First-principles data

Nb<sub>2</sub>VRu<sub>6</sub>Zn<sub>3</sub> intermetallic (No. 71)
functional: AM05
remark: doubtful: it includes the strain energy of another functional's geometry
enthalpy of mixing ΔH<sub>mix</sub> from the Fm-3m end members NbRu<sub>2</sub>Zn and VRu<sub>2</sub>Zn: 3.170 meV atom⁻¹